Computed values

crystal	system	theory	remark	result
α-cristobalite SiO2(101) slab with single (Q3) silanols at a coverage of 4.9 nm⁻²	N atom (in C8H21HfN2O; bonded to 2 C and Hf; one of 2 alike) of the adsorbed product of the step O-Hf(NEt2)3* + H2O → O-Hf(NEt2)2(OH)* + HNEt2 (earlier: Hf(NEt2)4 binds at O-H and loses NEt2 as HNEt2), adsorbate coverage of 0.61 per nm²	r²SCAN+rVV10	the product may have lower forms	d_min(N–C) 1.45 angstrom; d_max(N–C) 1.46 angstrom; bond length d(N-Hf) 2.01 angstrom; height above the topmost non-hydrogen atom of the adsorbate-free surface 2.6 angstrom
bare Ru(0001)	N atom (bonded to 2 C and Sn; one of 2 alike) of intact adsorbed Sn(NMe2)4, coverage 0.99 per nm²	r²SCAN+rVV10	partly dissociated, with a bond stretched by over 18%; at best metastable, as a reacted form is lower	d_min(N–C) 1.44 angstrom; d_max(N–C) 1.45 angstrom; bond length d(N-Sn) 2.07 angstrom; height above the topmost non-hydrogen atom of the adsorbate-free surface 3.8 angstrom
F-terminated Si(100)-(2×1) (one F per dimer atom)	N atom (bonded to 2 C and Si, and to Si of the surface) of intact adsorbed SiMe3(NMe2), adsorbate coverage of 0.85 per nm²	r²SCAN+rVV10	-	d_min(N–C) 1.49 angstrom; d_max(N–C) 1.50 angstrom; bond length d(N-Si) 1.89 angstrom; d(N–Si_surf) 2.00 angstrom; height above the topmost non-hydrogen atom of the adsorbate-free surface 0.7 angstrom
clean Mo(110)	N atom (bonded to 2 C and Ti, and to Mo of the surface; one of 3 alike) of intact adsorbed Ti(NMe2)4, adsorbate coverage of 0.89 per nm²	r²SCAN+rVV10	-	d_min(N–C) 1.46 angstrom; d_max(N–C) 1.47 angstrom; bond length d(N-Ti) 2.07 angstrom; d(N–Mo_surf) 2.25 angstrom; height above the topmost non-hydrogen atom of the adsorbate-free surface 2.4 angstrom
amorphous Si3N4 with 4.3 NH2 and 4.3 NH per nm²	N atom (bonded to 2 C and Zr, and to Si of the surface) of intact adsorbed Zr(NMe2)4, coverage 0.86 per nm²	r²SCAN+rVV10	one small patch, and a learned potential made the glass; the surface is metastable, as it has a lower form; partly dissociated, with a bond stretched by over 18%; a bond of the surface opens	d_min(N–C) 1.47 angstrom; d_max(N–C) 1.48 angstrom; bond length d(N-Zr) 2.45 angstrom; d(N–Si_surf) 1.82 angstrom; height above the topmost non-hydrogen atom of the adsorbate-free surface 0.4 angstrom